DFT-PBEsol gives corundum-type Ga2O3(0001) surface (9.0 Å thick film) a nearest-neighbor distance averaged over all atoms of 1.879 Å, an extent of the slab's atomic coordinates along the surface normal of 6.852 Å and a minimum atomic pair distance r_min of 1.780 Å.